{"compound": "dissociation of [SeO2(OH)]⁻ into [SeO3]²⁻ and H⁺ in water", "method": "r2SCAN-D4/SMD//B3LYP-D4 with 12 explicit outer waters", "remark": "the same calculation in ωB97M-V/SMD missed its lab check; the method's mean absolute error on like measurements is 2.6 log units", "acid dissociation exponent at 25 °C": 6.9}
{"compound": "ionization equilibrium [Co(H2PO4)(H2O)5]⁺ ⇌ H⁺ + [Co(HPO4)(H2O)5] in aqueous media", "system": "ligand, in any protonation state: phosphate", "method": "ωB97M-V/SMD//B3LYP-D4 with 12 explicit outer waters", "remark": "this method missed its lab check; the method's mean absolute error on like measurements is 1.6 log units", "acid dissociation exponent at 25 °C": 3.2, "standard Gibbs free energy of reaction at 25 °C [kJ mol⁻¹]": 18.5}
{"compound": "[Co(C3H4N2)(H2O)5]2+ = [Co(C3H4N2)(OH)(H2O)4]+ + H+ (aqueous)", "system": "ligand, in any protonation state: pyrazole", "method": "PBE0-D3(BJ)/SMD//B3LYP-D4 with 12 explicit outer waters", "remark": "the same calculation in ωB97M-V/SMD missed its lab check; the method's mean absolute error on like measurements is 2.2 log units", "acid dissociation exponent at 25 °C": 6.9}
{"compound": "C3H5N2⁺ = C3H4N2 + H⁺ in aqueous solution", "system": "ligand, in any protonation state: pyrazole", "method": "ωB97M-V/SMD//B3LYP-D4 with no outer waters and a literature proton hydration energy", "remark": "this method missed its lab check; the method's mean absolute error on like measurements is 3.0 log units", "acid dissociation exponent at 25 °C": -1.2, "standard Gibbs free energy of reaction at 25 °C [kJ mol⁻¹]": -6.7}
{"compound": "[Ru(C6H5O2)(H2O)4]2+ = [Ru(C6H4O2)(H2O)4]+ + H+ (aqueous)", "system": "ligand, in any protonation state: catecholate", "method": "ωB97M-V/SMD//B3LYP-D4 with 12 explicit outer waters", "remark": "this method missed its lab check; the method's mean absolute error on like measurements is 1.6 log units", "acid dissociation exponent at 25 °C": 2.1, "standard Gibbs free energy of reaction at 25 °C [kJ mol⁻¹]": 11.9}
{"compound": "aqueous equilibrium [CoCl4(H2O)2]⁻ ⇌ [CoCl4(OH)]²⁻ + H2O + H⁺", "method": "r2SCAN-D4/SMD//B3LYP-D4 with no outer waters and a literature proton hydration energy", "remark": "the same calculation in ωB97M-V/SMD missed its lab check; the method's mean absolute error on like measurements is 4.0 log units; a closed shell was kept, though an open one is lower; a structure keeps a stray imaginary mode", "acid dissociation exponent at 25 °C": 5.1}
{"compound": "aqueous acid–base equilibrium [Ni(SO4)(H2O)5] ⇌ H⁺ + [Ni(SO4)(OH)(H2O)4]⁻", "system": "ligand, in any protonation state: sulfate", "method": "PBE0-D3(BJ)/SMD//B3LYP-D4 with no outer waters and a literature proton hydration energy", "remark": "the same calculation in ωB97M-V/SMD missed its lab check; the method's mean absolute error on like measurements is 4.1 log units", "acid dissociation exponent at 25 °C": 15.0}
{"compound": "[Sn(OH)2(H2O)4]2+ = [Sn(OH)3(H2O)3]+ + H+ (aqueous)", "method": "ωB97M-V/C-PCM//B3LYP-D4 with no outer waters and a literature proton hydration energy", "remark": "the same calculation in ωB97M-V/SMD missed its lab check", "acid dissociation exponent at 25 °C": -12.7}
{"compound": "aqueous acid–base equilibrium [Nb(C6H6O7)(OH)3] ⇌ H⁺ + [Nb(C6H5O7)(OH)3]⁻", "system": "ligand, in any protonation state: citrate", "method": "PBE0-D3(BJ)/SMD//B3LYP-D4 with 12 explicit outer waters", "remark": "the same calculation in ωB97M-V/SMD missed its lab check; the method's mean absolute error on like measurements is 2.2 log units", "acid dissociation exponent at 25 °C": -0.1}
{"compound": "aqueous acid–base equilibrium [Al(C2H5O7P2)(H2O)4] ⇌ H⁺ + [Al(C2H5O7P2)(OH)(H2O)3]⁻", "system": "ligand, in any protonation state: 1-hydroxyethane-1,1-diphosphonate", "method": "PBE0-D3(BJ)/SMD//B3LYP-D4 with no outer waters and a literature proton hydration energy", "remark": "the same calculation in ωB97M-V/SMD missed its lab check; the method's mean absolute error on like measurements is 4.1 log units", "acid dissociation exponent at 25 °C": 5.8}
{"compound": "aqueous equilibrium [LaF4(H2O)3]⁻ ⇌ [LaF4(OH)]²⁻ + 2 H2O + H⁺", "method": "LC-ωPBE-D3(BJ)/SMD//B3LYP-D4 with no outer waters and a literature proton hydration energy", "remark": "the same calculation in ωB97M-V/SMD missed its lab check; the method's mean absolute error on like measurements is 4.1 log units", "acid dissociation exponent at 25 °C": 15.0}
{"compound": "the aqueous equilibrium [Ir(OH)(H2O)5]²⁺ ⇌ [Ir(OH)2(H2O)4]⁺ + H⁺", "method": "PBE0-D3(BJ)/SMD//B3LYP-D4 with 12 explicit outer waters", "remark": "the same calculation in ωB97M-V/SMD missed its lab check; the method's mean absolute error on like measurements is 2.2 log units", "acid dissociation exponent at 25 °C": 2.0}